Calculated properties

## HfZrN2 (C2/m)
PBEsol results
average DOS within approximately ±0.4 eV of the Fermi level: 0.306 states/eV per atom

## Ti4CuLiS8 (F-43m, cubic), uniaxial [111] strain of -2%
WC results
remark: doubtful
average DOS within approximately ±0.4 eV of the Fermi level: 0.483 states/eV per atom

## YSiGeNbSe8 (I-4m2, tetragonal)
LDA results
average DOS within approximately ±0.4 eV of the Fermi level: 0.151 states/eV per atom

## NbTi2HfSi8 (Amm2, orthorhombic)
PBEsol results
average DOS within approximately ±0.4 eV of the Fermi level: 0.339 states/eV per atom

## VTa2C3 (C2/c, monoclinic), shear strain of +1.12% between the [100] and [010] directions
rSCAN results
average DOS within approximately ±0.4 eV of the Fermi level: 0.424 states/eV per atom

## TiMo3CN3 (P3m1), -1.5% biaxial strain in the (11-20) plane
r2SCAN results
average DOS within approximately ±0.4 eV of the Fermi level: 0.424 states/eV per atom
strain energy: 10.72 meV/atom
mean in-plane normal stress in the tension-positive convention: -11.27 GPa

## Al6N5P (P3m1, trigonal)
LAK results
average DOS within approximately ±0.4 eV of the Fermi level: 0.048 states/eV per atom

## Ti9ZrGe6 (Amm2, orthorhombic), (010)-plane biaxial strain: +1.6%
PBEsol results
average DOS within approximately ±0.4 eV of the Fermi level: 0.757 states/eV per atom
strain energy: 5.594 meV/atom
mean in-plane normal stress in the tension-positive convention: 3.986 GPa

## NbTaHfN3 (Cm, monoclinic), shear strain of +3.38% between the [001] and [010] directions
PBE results
average DOS within approximately ±0.4 eV of the Fermi level: 0.320 states/eV per atom
strain energy: 6.587 meV/atom
tangential stress: 5.699 GPa

## SnO2 (Pbcn), on the lattice of PbO2
LDA results
remark: doubtful: it relaxed to a cell whose proportions differ from the given one's by over 8%
average DOS within approximately ±0.4 eV of the Fermi level: 0.028 states/eV per atom

## BaSrAu10 (P6/mmm), +1.6% uniaxial strain along [0001]
LDA results
average DOS within approximately ±0.4 eV of the Fermi level: 0.348 states/eV per atom

## WHfO4 (P21/c, monoclinic), uniaxial ε_[010] = +1%, ε⊥ = 0
PBE results
average DOS within approximately ±0.4 eV of the Fermi level: 0.600 states/eV per atom
strain energy: 1.077 meV/atom
uniaxial normal stress (compression negative): 2.919 GPa

## AgCoSb4 (P21/c, monoclinic)
vdW-DF-cx results
average DOS within approximately ±0.4 eV of the Fermi level: 0.543 states/eV per atom

## Si7C3Ge4 (R3m), -1% biaxial strain in the (0001) plane
LDA results
average DOS within approximately ±0.4 eV of the Fermi level: 0.148 states/eV per atom

## RuZr2Sr3O9 (P4/mmm, tetragonal)
LDA results
average DOS within approximately ±0.4 eV of the Fermi level: 0.309 states/eV per atom
maximum spin magnetic moment on a single atom: 0.000 Bohr magnetons

## LaGdCuO4 (Cmcm)
r2SCAN results
average DOS within approximately ±0.4 eV of the Fermi level: 0.115 states/eV per atom
spin polarisation near the Fermi level: 2.90 %
maximum spin magnetic moment on a single atom: 6.837 Bohr magnetons

## RuCo2Pd2Si10 (I4mm), at 12 GPa
revTPSS results
average DOS within approximately ±0.4 eV of the Fermi level: 0.270 states/eV per atom

## W2NbTa (C2/c, monoclinic)
PBE results
average DOS within approximately ±0.4 eV of the Fermi level: 0.718 states/eV per atom
E − E(C2/m order, 44% unlike pairs): -0.725 meV/atom

## GaFe3B (Pm-3m, cubic), ↑↓↑↓ spin stacking of (111) planes
PBE results
average DOS within approximately ±0.4 eV of the Fermi level: 0.795 states/eV per atom
maximum spin magnetic moment on a single atom: 2.132 Bohr magnetons
total energy with respect to the ferromagnetically initialised solution: 18.22 meV per Fe atom

## NiPd5Te6 (P-3m1, trigonal)
PBE results
average DOS within approximately ±0.4 eV of the Fermi level: 0.578 states/eV per atom

## rutile VO2
PBE results
average DOS within approximately ±0.4 eV of the Fermi level: 0.542 states/eV per atom
spin polarisation near the Fermi level: 84.99 %

## MoTiS4 (P-3m1)
SCAN results
average DOS within approximately ±0.4 eV of the Fermi level: 0.152 states/eV per atom

## NaNiO2 (Cmcm), spins alternating (110) planes
PBEsol results
remark: doubtful: the average over energy may be far from the value at the Fermi level itself, and can even change the other way
average DOS within approximately ±0.4 eV of the Fermi level: 0.374 states/eV per atom

## γ-Co2SiO4, (001)-plane biaxial strain: +1%
PBE results
average DOS within approximately ±0.4 eV of the Fermi level: 0.602 states/eV per atom
spin polarisation near the Fermi level: -98.05 %
maximum spin magnetic moment on a single atom: 2.594 Bohr magnetons
strain energy: 1.717 meV/atom
mean in-plane normal stress in the tension-positive convention: 2.955 GPa
expt.: unstrained Co2SiO4 (Pnma): ordered moment 3.87 μB (single crystal, for Co, Co1 site (4a), neutron diffraction)